First-principles data

| Crystal | Space group | Case | observed | Functional | Remark | Result |
|---|---|---|---|---|---|---|
| Bi2Sb2SeTe5 | Pm | sheet, 3 layers | - | HSE06 | doubtful | CBM depth below vacuum 4.5 eV |
| In3Ga3Se5Te | Cm | sheet, 1 layer | - | PBE0@PBE | doubtful | CBM depth below vacuum 3.4 eV |
| ordered Sn0.5Si0.5O2(100) | #4 | 4.6 Å thick film | - | PBE | - | average distance from each atom to its closest neighbor 1.698 Å; extent of the slab's atomic coordinates along the surface normal 2.637 Å; shortest nearest-neighbor distance 1.618 Å |
| MgSc | #166 | Mg_i (q = 0) defect, 32 atoms per supercell | - | PBEsol | - | maximum host-atom displacement 0.687 Å |
| IrCo3 | #187 | Co_Ir (q = 0) defect, 36-atom cell, Co-rich growth conditions | - | PBEsol | - | E_f -0.2 eV |
| ZnSeO4 | P2/c | (001) surface, 4.8 Å film | - | HSE06@PBE | doubtful: the cells may differ in a second way, such as a distortion that only some of them made, so their differences needn't come from the stated change | calculated direct gap E_g,dir 4.984 eV |
| covellite CuS | P63/mmc | - | formation enthalpy = -53.14 kJ/mol (298 K) | PBEsol | doubtful: it includes the strain energy of another functional's geometry | formation energy per atom -0.2 eV per atom |
| BePbAsP | #160 | - | - | PBE | doubtful: it includes the strain energy of another functional's geometry | energy relative to the composition-weighted average of BePbAs2 and BePbP2 in their R3m forms 24.59 meV per atom |
| LiAl3 | - | (100) film, thickness: approx. 10 Å | - | r²SCAN | - | vacuum work function 4.1 eV |
| anatase-type ZrO2(100) | #141 | 6.0 Å thick film | ZrO2 (phase not stated): electron affinity = 2.5 eV | AM05 | - | CBM depth below vacuum 2.9 eV |
| α-Rh2O3(0001) | - | 4.7 Å thick film | - | WC | - | surface energy σ 1.5 J m-2 |
| Y2ZrSiO7 | #8 | - | - | LDA | - | calculated VBM–CBM gap 4.6 eV |
| Zr2AlN | #194 | B_N defect, substitution level 1/8 | - | PBE | - | substitutional energy 2.3 eV |
| KSb2 | #227 | V_K (q = 0) defect, 24 atoms per supercell | - | LDA | doubtful: the k-mesh, or the interpolation on it, may be too coarse | D(E) averaged from about 0.4 eV below to about 0.4 eV above E_F 0.277 states/eV per atom |
| RuCoGaAl(110) | #99 | 8.4 Å thick film | - | RPBE | - | vacuum work function 4.6 eV |
| Fe3NiB2(110) | #42 | 5.4 Å thick film | - | PBEsol | - | D(E) averaged from about 0.2 eV below to about 0.2 eV above E_F 0.776 states/eV per atom; spin polarization ratio near the Fermi energy -41.12 %; largest atomic spin magnetic moment 2.666 μ_B |
| Si4GeC3 | P-43m | - | - | PET-MAD-S 1.6 (machine-learned potential) | - | speed of sound (shear waves, polycrystal) 5.964 km s⁻¹; Debye temperature (elastic) 842.7 K |
| WSi2 | - | (110) film, about 11 Å thick | - | PBE | - | D(E) averaged from about 0.2 eV below to about 0.2 eV above E_F 0.467 states/eV per atom |
| ZnBi2Te4 | #166 | sheet, 2-layer stack | - | rev-vdW-DF2 | - | orientationally averaged effective hole mass (harmonic average) 0.280 m_0 |
| AgCuIn4 | #97 | In_Cu (q = 0) defect, 24-atom supercell, elemental reference states | - | LDA | doubtful: it includes the strain energy of another functional's geometry | E_f 0.0 eV |
| NaLiTa2O6 | #146 | - | - | SevenNet-l3i5 (machine-learned potential) | - | bulk modulus B_0 104 GPa |
| Fe2CoNi | #47 | - | - | PBEsol | - | unit cell dimension a 2.475 Å; lattice parameter b 3.487 Å; lattice parameter c 4.986 Å; density 8.849 g cm⁻³; average distance from each atom to its closest neighbor 2.472 Å; shortest nearest-neighbor distance 2.472 Å |
| α-PbO | - | sheet, 2-layer stack | - | r2SCAN+rVV10 | - | ionization energy 4.5 eV |
| PbSnBr2I2 | R3m | neutral Br-on-I antisite (next to 3 Sn), 24-atom cell, from the pure elements | - | PBE | doubtful: it includes the strain energy of another functional's geometry | E_f -0.4 eV |